## dissociation of adsorbed cyclo[C(CH$_{2}$CH$_{3}$)(SiCl$_{2}$)CHCHCHCH] into adsorbed EtCp and SiCl$_{2}$ on the Co/Si-terminated (110) surface of CoSi$_{2}$
r2SCAN+rVV10//rev-vdW-DF2 results
remark: not checked against measurements
reaction energy E$_{rxn}$, non-interacting separate adsorbates: 0.12 eV

## bilayer AlS (GaSe type), antiparallel, AbbA CbbC, sites lettered from the bottom, anions in capitals
optB86b-vdW results
remark: not checked against measurements
valence band maximum with respect to the top-surface vacuum level: -6.183 eV
conduction band edge with respect to the vacuum level above the slab: -4.294 eV

## clean In$_{0.5}$Ga$_{0.5}$As(110) slab, Cl atom (bonded to Ga of the surface) of reacted SiCl4 (split into Cl3Si (on As) and Cl (on Ga)), coverage 0.69 per nm²
r2SCAN+rVV10 results
remark: the alloy is an ordered stand-in; other products may be lower
distance from adsorbate Cl to the bonded surface Ga atom: 2.19 angstrom
z coordinate relative to the highest non-hydrogen atom of the slab without adsorbate: 1.4 angstrom

## OCH$_{3}$-terminated α-cristobalite SiO$_{2}$(101) (4.9 OCH$_{3}$/nm²), B atom (in BCl2; bonded to 2 Cl, and to O of the surface) of reacted BCl3 (split into BCl2 (on O) and CH3Cl (with CH3 from the slab, with no bond to the surface)), coverage 0.61 per nm²
r2SCAN ΔSCF on r2SCAN+rVV10 geometries results
remark: its lab check passed, but had no case like this; other products may be lower
B 1s binding energy (referenced to the vacuum level of the adsorbate-free surface, calibrated to one measured line): 198.14 eV

## amorphous In-Ga oxide (In:Ga = 1:2), O atom (bonded to 2 In and 1 Ga; to 1 In and 2 Ga without the defect; 1.75 Å from the defect) at an O vacancy (charge +2; the missing O was bonded to 1 In and 2 Ga; nearest metals In at 2.1 Å, Ga at 2.2 Å, Ga at 2.4 Å, Ga at 3.0 Å and Ga at 3.7 Å)
r2SCAN results
remark: such values missed their lab check; a learned potential made the glass; includes a lasting rearrangement of the glass
¹⁷O QCC (C_Q): 5.25 MHz
quadrupolar asymmetry parameter η$_{Q}$: 0.69

## 3C-SiC [F-43m], Mn on Si's site, 3C polytype, charge -1, spin 2, about Cs symmetry, nucleus: C with 3 Si at 1.83 to 1.86 Å and 1 Mn at 2.01 Å, 2.01 Å from the atom with the most spin
DD-PBE0 on HSE06 geometries results
isotropic ¹³C hyperfine coupling constant: -9.91 MHz
anisotropic ¹³C HFC A$_{aniso}$ (A∥ = A$_{iso}$ + 2A_aniso): -1.35 MHz
net unpaired spin inside the atomic Voronoi polyhedron: -0.023 electrons

## bare InP(111)A(2×2) slab, reaction GaCH3(g) → GaCH3* (adsorption of a growth species), 1.80 nm² cell
HSE06-D3(BJ)//r2SCAN+rVV10 results
remark: not checked against measurements
energy of adsorption (negative when energetically favourable): -2.32 eV

## reaction of the HF$_{2}$⁻ anion with Y(OH)F(H$_{2}$O)–OY(OH)$_{2}$(H$_{2}$O) (model compound for Y$_{2}$O$_{3}$) that cleaves the Y–O linkage in water, 3 further explicit waters, etchant at 1 mol/L, a path on which the metal first binds the new group
ωB97M-V/C-PCM//B3LYP-D4 results
remark: this method missed its lab check; includes the metal's uptake of water; the metal may hold too few waters; forms with a further bridge, which can be much lower, were left out
relative free energy of the product complex (PC) at 25 °C, with the sum of the isolated reactants set to zero: -192.0 kJ/mol

## aqueous cleavage of the Si-Si bond of SiF2-Si on an edge of a ten-atom cage cut from silicon and capped with H, as on a (100) face (a cluster model of silicon) by acid hydrolysis with H3O⁺, 3 further explicit waters, etchant at 1 mol/L, associative path
ωB97M-V/SMD//B3LYP-D4 results
remark: this method missed its lab check; rough, as its top isn't a saddle; probably too high, as the hydronium must stay beside the bond
Gibbs free energy barrier at 25 °C (largest rise from the reactants or any preceding minimum): 131.5 kJ/mol
log10(k$_{Eyring}$/s⁻¹) per bond at 25 °C with 1 mol/L etchant: -10.3
log10 k$_{Eyring}$ (second order, per bond, k in L mol⁻¹ s⁻¹, dilute limit, 25 °C): -10.3

## a-InGaZnO$_{4}$, Zn atom (bonded to 4 O; 2.58 Å from the defect) at an O vacancy with one H 2.3 Å away (charge -1; as H on metal; the missing O was bonded to 3 In and 1 Ga; the metals nearest to the vacant site are In at 1.9 Å, In at 1.9 Å, Ga at 2.1 Å, In at 2.6 Å and Ga at 3.6 Å)
LAK on r2SCAN geometries results
remark: such values missed their lab check; a learned potential made the glass; it may ionize in a larger cell; metals trap two of the electrons, and in HSE06 such forms are almost never as stable as charge +1
⁶⁷Zn quadrupole coupling C_Q (eQV_zz/h): 31.1 MHz

## monoclinic hafnia [#14], La on the Hf site, charge +2, spin 3/2, about C1 symmetry, nucleus: Hf with 7 O at 2.05 to 2.18 Å, 7.86 Å from the atom with the most spin
HSE06 results
remark: a lower, rearranged state exists; the isotropic part lacks core polarization
hafnium-177 hyperfine interaction tensor eigenvalue closest to zero: -8.04 MHz
principal component of A(¹⁷⁷Hf) with the second-largest magnitude: -8.71 MHz
¹⁷⁷Hf principal hyperfine coupling constant (largest in magnitude): -8.87 MHz

## aqueous-phase Si–N bond cleavage by H2O in the silicon nitride model cluster SiF$_{3}$-NHSiH$_{3}$, no further explicit waters, etchant at 1 mol/L, associative path
LC-ωPBE-D3(BJ)/SMD//B3LYP-D4 results
remark: this method missed its lab check; ωB97M-V's Si-N barriers are far below those from measured etch rates
Gibbs free energy barrier at 25 °C (largest rise from the reactants or any preceding minimum): 101.5 kJ/mol
log10 of the reaction rate per bond in 1/s from the Eyring equation for pure water at 25 °C: -5.0

## Ga migration along the fcc Rh Σ11 (113)[1-10] symmetric tilt GB
r2SCAN results
remark: this method missed its lab check
[1-10] diffusion activation energy, migration plus any defect formation: 2.34 eV
[33-2] diffusion activation energy, migration plus any defect formation: 3.07 eV
activation energy difference relative to bulk diffusion, along the easiest direction: -1.03 eV
E$_{a}$,gb(min) − E$_{a}$,bulk + ΔE$_{seg}$: -1.20 eV

## (Se_S–V_S) pair, both in one S plane, in free-standing trigonal-prismatic (2H) monolayer MoS$_{2}$
HSE06 results
remark: such values missed their lab check
donor level (+/0) above E$_{v}$: -0.17 eV
donor level (+/0) below E$_{c}$: 2.39 eV
absolute (+1/0) transition level (vacuum level = 0): -6.54 eV
acceptor level (0/-) above E$_{v}$: 1.74 eV
acceptor level (0/-) below E$_{c}$: 0.49 eV
absolute (0/-1) transition level (vacuum level = 0): -4.64 eV

## oxidative reaction of CH3C(O)OOH with the Si–Si linkage of the silicon model cluster Si(OH)$_{3}$–SiH$_{2}$OH in aqueous medium, 3 further explicit waters, etchant at 1 mol/L, multistep oxidation
PBE0-D3(BJ)/SMD//B3LYP-D4 results
remark: this method missed its lab check; the change with temperature is unreliable; a lower path may exist
log10(k$_{Eyring}$/s⁻¹) per bond at 80 °C with 1 mol/L etchant: 0.2

## interstitial carbon in a monoclinic HfO$_{2}$(010) stack between TiN(001) electrodes, enriched by 7.5 O per nm², 0.7 Å from the electrode's outer plane at interface 1, 9.4×10¹³ per cm²
r2SCAN results
remark: one site in one model
change in the electrode's Bader electron count caused by the defect: 0.75
C–N bond length, the shortest bond of the C atom: 1.310 angstrom
Bader partial charge of C: 0.93 e